Q: What does HSE06 ΔSCF on r²SCAN+rVV10 geometries give for a surface N atom (bonded to 3 Si; 3.6 Å below the adsorbate-free surface's top heavy atom) beside reacted MeSO3H (split into CH3O3S (on Si) and H (on N)) on non-crystalline Si$_{3}$N$_{4}$ functionalized with NH$_{2}$ at 4.3 groups/nm² and NH at 4.3 groups/nm² (surface coverage 0.86 nm⁻²) (remark: its lab check passed, but had no case like this; one small patch, and a learned potential made the glass; the surface is metastable, as it has a lower form; other products may be lower)?
A: The N 1s core-level binding energy (CLBE, from the surface's pre-adsorption vacuum level, aligned to one measured peak) is 401.24 eV and the N 1s CLS relative to the substrate component is 0.17 eV.